Compound, Symmetry, Case, Method, Remark, Result
alpha-Al₂O₃, R-3c, "oxygen-site vacancy, charge +1, spin 1/2, about C2 symmetry, nucleus: O with 4 Al at 1.84 to 1.98 Å, 1.84 Å from the atom with the most spin, mean of 2 alike", HSE06, -, ¹⁷O A-tensor eigenvalue of smallest magnitude -8.47 MHz; intermediate-magnitude principal value of the ¹⁷O hyperfine tensor -8.51 MHz; principal component of A(¹⁷O) with the largest absolute value -16.4 MHz; A_iso^core(¹⁷O) 1.80 MHz
the reaction cyclo[CH2CH2CH2CHCH]* → cyclo[CH2CH2CHCHCH]* + H* on Ru(0001), -, -, r2SCAN+rVV10//rev-vdW-DF2, not checked against measurements, reaction energy at infinite separation of the adsorbed species -0.45 eV
OH-functionalized amorphous SiO₂ (4.1 groups/nm²), -, "reaction O-H* + SiH(NMe2)3 → O-Si(NMe2)3* + H2 (first ligand exchange), 1.45 nm² supercell", HSE06-D3(BJ)//r2SCAN+rVV10 with a ωB97M-V cluster correction, not checked against measurements; one patch of a glass that a learned potential made, "adsorption energy prior to reaction (negative values indicate binding) -1.32 eV; reaction energy with reactants and products at infinite separation -1.89 eV; energy of reaction with all products still adsorbed, relative to the isolated reactants -1.74 eV"
Al-substituted polar orthorhombic HfO₂ with Al on 6.25% of cation sites and 1.56% of the O sites vacant to compensate it, -, "epitaxially strained to the (001) plane of the polar phase at +3% biaxial strain, in its own lowest-energy orientation, single Hf₃₀Al₂O₆₃ SQS", PBEsol, not checked against measurements, short lattice constant of the pseudocubic cell 4.915 Å; intermediate edge length of the pseudocubic cell 5.148 Å; longest pseudocubic axis 5.375 Å
orthorhombic Hf₀.₅Zr₀.₅O₂(100)/amorphous SiO₂ stack, -, "O atom (bonded to 1 H at 0.97 Å, 2 Hf at 2.21 to 2.26 Å and 1 Zr at 2.39 Å; bonded to the added H; 3.2 Å into the orthorhombic Hf0.5Zr0.5O2 from the interface) at interstitial H (charge +1; 4.0 Å into the orthorhombic Hf0.5Zr0.5O2 from the interface) in a stack", PBEsol ΔSCF on HSE06 geometries, atoms' shifts narrowly missed their lab check; one small model of the interface; the alloy is an ordered stand-in, core-level O 1s binding-energy shift (relative to the mean line inside the orthorhombic Hf0.5Zr0.5O2 without the defect) 2.00 eV; initial-state part of the O 1s shift (relative to the mean line inside the orthorhombic Hf0.5Zr0.5O2 without the defect) 1.33 eV; final-state relaxation contribution to the O 1s binding energy shift relative to the average for atoms inside pristine orthorhombic Hf₀.₅Zr₀.₅O₂ 0.67 eV
gas-phase reaction Ba(OH)2 → Ba(OH) + OH, -, -, PBE0-D3(BJ), not checked against measurements, "bond dissociation enthalpy at 298 K 425.6 kJ/mol; reaction entropy ΔSr (298 K, 1 bar) 128 J/(mol K)"
single F-for-O substitution in an amorphous oxide with cation composition In:Ga:Zn = 4:1:1, -, "O site, originally CN = 4 with r(O–In) = 2.12, 2.15, 2.17, 2.20 Å", HSE06, a learned potential made the glass; not checked against measurements; one site in one model; includes a lasting rearrangement of the glass, Ec − ε(+/-) -1.06 eV
gas-phase protolysis Rh(C2H4)2Cp + N2H4 → Rh(NH2NH)(C2H4)2 + CpH, -, -, ωB97X-D3(BJ), -, ΔS of reaction at 1 bar and 298 K 6.8 J/(mol K); reaction zero-point energy change ΔE_ZPE -4.1 kJ/mol
unmodified HfO₂(-111) in the monoclinic phase, -, "ordered monolayer of the phosphonic acid C12H27O3P (R-PO(OH)2 → RPO3H* + H*, R = dodecyl, H* on a surface anion), packing density 4.58 molecules/nm², 2 per supercell", BEEF-vdW on rev-vdW-DF2 geometries, "not checked against measurements; a proton has passed between the heads, so the equation gives their average form", "ΔE_rxn per molecule (vs uncoated surface + gas, negative if favourable) -2.58 eV"
clean TiN(100) surface, -, "O atom (in OH; bonded to H, and to Ti of the surface; donating an H bond to O) of reacted MeSO3H (split into CH3O2S (on Ti) and OH (on Ti)), surface coverage 0.86 nm⁻²", r2SCAN+rVV10, other products may be lower, O–H bond length 0.97 Å; O(adsorbate)-Ti(surface) bond distance 1.84 Å; donated H-bond length (H···O) 2.09 Å; height relative to the topmost heavy atom of the surface before adsorption 2.0 Å
gas-phase electron-impact dissociative ionization e + SnH₃(NCO) → SnH₃⁺ + NCO + 2e, -, -, r2SCAN-D4//ωB97X-D3(BJ), not checked against measurements, thermochemical threshold at 0 K 11.47 eV
"AB-type thermal ALD cycle (A = [RuCl₂(CO)₃]2, B = Si₂H₆) for RuSi on the Ru/Si termination of CsCl-type RuSi(110)", -, "doses: 10 Pa for 2 s then 100 Pa for 10 s, with 5 s purges", a mean-field microkinetic model on r2SCAN+rVV10//rev-vdW-DF2 (worse than guessing on published processes), "this model missed its lab check; growth from the precursor alone may be false; the model has no sink for the precursor's carbon, so any that stays limits growth; some by-products' volatility is assumed; self-limited growth, off the film's composition, with solid SiC favoured", net Ru atom uptake per ALD cycle at 100 °C 0.16 atoms/nm²; net Si atom uptake per ALD cycle at 100 °C 0.24 atoms/nm²
substitutional La on the Hf site in the Pt(111)/m-HfO₂(010)/Pt(111) metal–insulator–metal stack, -, "interface 1, 2.3 Å from the electrode's outer plane, site bound to 7 O, 9.4×10¹³ /cm²", PBEsol, one site in one model; includes another atom's leaving its site, change in the electrode's Bader electron count caused by the defect -0.49; net Bader charge of the La atom 1.95 e
the gas-phase dissociative ionization e⁻ + AlCl2(NiPr2) → AlCl(NiPr2)⁺ + Cl + 2 e⁻, -, -, r2SCAN-D4//ωB97X-D3(BJ), not checked against measurements, thermochemical threshold at 0 K 11.25 eV
AlN(10-10) surface with each top-layer Al capped by one NH₂ and each top-layer N by one H, -, "band of the antisymmetric Si-C stretch of CH3 bonded to Si (mixed with the rock of CH3 bonded to Si; one mode per cell) at the reacting site after the step N-H* + SiMe3(NMe2) → N-SiMe3* + HNMe2, cell area 0.9 nm²", rev-vdW-DF2, the product may have lower forms, mean bond length ⟨r⟩ of the stretching bonds 1.886 Å
SiF₄(ads) → SiF₃(ads) + F(ads) on Si-terminated TaSi₂(10-12), -, -, rev-vdW-DF2, this method missed its lab check, "intrinsic activation energy of the surface step, from the adsorbed reactant 0.65 eV; apparent activation energy relative to the gas-phase reactant 0.42 eV"
As substituting for Si at the Σ5 (001) twist grain boundary in diamond-cubic Si, -, "in charge state +1, with 1.48 nm² of boundary area per solute atom", PBEsol, not checked against measurements; no finite-size charge correction, "ΔE_seg for the most stable segregation site, bulk Si substitutional reference (negative = attractive) -0.24 eV"
Pb-substituted polar orthorhombic ZrO₂ with Pb on 3.12% of cation sites and 1.56% of the O sites vacant to compensate it, -, "zero stress, single Zr₃₁PbO₆₃ SQS, lowest-energy unconstrained switching path found, 32 f.u. reversed", HSE06 on r2SCAN+rVV10 geometries, not checked against measurements, "transition-state energy for polarization switching, relative to the initial polar state 37.6 meV per formula unit"
β-Si3N4, P63/m, "C on N's site next to C on N's site, charge -1, spin 1/2, on the N site with 3 Si at a mean 1.73 Å and the N site with 3 Si at a mean 1.73 Å, about C3h symmetry, nucleus: Si with 4 N at 1.73 Å, 3.88 Å from the atom with the most spin, mean of 3 alike", HSE06, this charge is never the stable one; the isotropic part lacks core polarization, isotropic part of the ²⁹Si hyperfine tensor 1.05 MHz; axial spin-dipolar term b of the ²⁹Si A-tensor (A∥ = a_iso + 2b) 0.17 MHz
adsorbed Si(NCO)₄ on bare Cu(111), -, "molecular adsorption, coverage 1.14 nm⁻²", r2SCAN+rVV10 in VASP, this method missed its lab check, ΔE_ads (negative means binding) -0.82 eV
gas-phase reaction In(NMe2)2 → In(NMe2) + NMe2, -, -, CCSD(T)//PBE0-D3(BJ), not checked against measurements; the program warned about an electronic state, bond dissociation enthalpy at 298 K 58.1 kJ/mol
non-crystalline In–Ga–Zn oxide with [In]:[Ga]:[Zn] = 1:3:2, -, "O atom (bonded to 2 In and 1 Ga; to 3 In and 1 Ga without the defect; 2.39 Å from the defect) at an O vacancy (charge +2; the missing O was bonded to 2 In and 1 Zn; nearest metals In at 2.2 Å, In at 2.5 Å, Zn at 2.7 Å, Ga at 3.4 Å and Ga at 3.5 Å)", r2SCAN, "not checked against measurements; a learned potential made the glass; includes a lasting rearrangement of the glass; without the cell's charged background, about 0.2 eV higher per unit of positive charge; with the core hole its sign may differ", "initial-state oxygen 1s core-electron binding energy minus its mean value in the film without defects 0.51 eV; ΔEB(O 1s, initial state) with respect to the same site in the defect-free cell 0.47 eV"
gaseous Co(allyl)(CO)3⁻, -, "doublet, rearranged, anion of: (allyl)tricarbonylcobalt", ωB97X-D3(BJ), -, shortest d(Co–C) 1.788 Å
NiSi, Pnma, Co on Si's site, r2SCAN, -, Bader charge on Co 0.26 e; atomic magnetic moment of cobalt 1.86 μB; relaxation volume ΔV_rel -0.4 Å3; shortest cobalt-nickel distance 2.38 Å; shortest cobalt-silicon distance 2.53 Å